Simulation summary

formula  symmetry  system  experiment  theory  remark  electron effective mass [electron masses]
rock-salt LiCl  Fm-3m  pressure: 12 GPa  -  PW91  -  0.28
ordered Sn0.5Si0.5O2  P63  -  -  rSCAN  -  0.59
fluorite MgF2  -  uniaxial strain ε = -3% along [110]  -  GGA-PBEsol  -  0.49
cubic AlAs  -  -1.6% (110) biaxial strain  unstrained AlAs (zinc blende, F-43m): electron mass = 0.71 m_e (density-of-states)  GLLB-SC  doubtful: the result may have an error that comes from the set-up or the analysis  0.33